Calculated properties

[PBEsol on HSE06 geometries] wurtzite ZnO in P63mc, In on Zn's site next to a vacancy of Zn, charge +1, spin 1, about Cs symmetry, nucleus: O with 4 Zn at 1.96 to 1.98 Å, 3.02 Å from the atom with the most spin, mean of 2 alike: a_iso(¹⁷O) = -0.40 MHz, A_dip(¹⁷O) (A∥ = A_iso + 2A_dip) = -3.03 MHz, ¹⁷O quadrupolar coupling constant C_Q = -0.54 MHz, N↑ − N↓ in the atom's Voronoi cell = 0.042 electrons
[PBE0-D3(BJ)] gas-phase reaction AlCl2(NHiPr) → AlCl2 + NHiPr (remark: not checked against measurements): bond dissociation enthalpy (BDE) at 298 K = 400.6 kJ mol⁻¹, entropy change of the reaction at 298 K and 1 bar = 192 J/(mol K)